Computed values

## CsRb₃In₂I₆ [C2/m]
r2SCAN+rVV10 results
absolute value of the nuclear quadrupole coupling constant of indium: 10.5 MHz
maximum indium nuclear quadrupole resonance (NQR) frequency: 1.67 MHz